{"compound": "N4 Ti1 W1 Zr2", "space_group": "C2/m", "system": "-0.5% equibiaxial strain in (100)", "method": "r2SCAN meta-GGA", "longest distance from Zr to its first shell of neighbours [Å]": 2.273, "strain normal to the (100) plane [%]": 0.462}
{"compound": "N4 Y1 Zr3", "space_group": "P63/mmc", "method": "DFT (PBEsol)", "remark": "without LO-TO splitting", "top optical phonon [cm-1]": 535}
{"compound": "F5 O2 Pd1", "space_group": "P1", "system": "under uniaxial strain of +2.4% in the [001] direction", "method": "r²SCAN+D3(BJ)", "density of states within about 0.2 eV of the Fermi level [states/eV per atom]": 0.706, "energy relative to the unstrained cell [meV/atom]": 0.622, "uniaxial stress, positive in tension [GPa]": 0.708}
{"compound": "Rh7Li", "space_group": "Fm-3m", "method": "r²SCAN+D3(BJ)-ATM+SOC", "energy of formation [eV/atom]": -0.06}